compound, case, method, result
an isolated pair of neutral Sc and Xe atoms, "lowest electronic state found, positive if the Xe end is positive", scalar-relativistic r2SCAN, permanent dipole moment (PDM) at R = 2 Å 1.86 D; permanent dipole moment (PDM) at R = 2.2 Å 2.55 D; permanent dipole moment (PDM) at R = 2.4 Å 3.06 D; permanent dipole moment (PDM) at R = 2.6 Å 3.22 D; permanent dipole moment (PDM) at R = 2.8 Å 3.10 D; permanent dipole moment (PDM) at R = 3 Å 2.80 D
gaseous Zn(C5Me5)2, -, PBE0-D3(BJ), dipole moment μ 1.42 D; energy of the highest occupied molecular orbital -5.14 eV; calculated frontier orbital energy gap 4.48 eV; zero-point vibrational correction 1161.2 kJ/mol; S° at T = 298 K 737 J/(mol K); harmonic frequency of the strongest IR band 3034 cm-1
"gaseous Zr(C13H15)(C7H7) (C13H15 has SMILES CC(C)(C)[c-]1ccc2ccccc21, C7H7 has SMILES C1=CC=C[CH-]C=C1)", "from the crystal with space group P21/c, 4 formula units per primitive cell", rev-vdW-DF2, permanent dipole moment 2.32 D; mean Zr–C bond distance 2.420 Å
gaseous SnCl3, name: tin trichloride, ωB97M-V without VV10//ωB97X-D3(BJ), permanent dipole moment 2.03 D